Q: What does r²SCAN+U+rVV10 shifted to the HSE06 gap give for K2MoBr4F2 (space group Fmmm)?
A: The refractive index at long wavelengths is 1.87, the electronic permittivity is 3.49, the refractive index at 589 nm is 1.94, the birefringence at long wavelengths is 0.209, the birefringence at 589 nm is 0.272 and the onset of direct absorption at 1 per μm is 2.84 eV.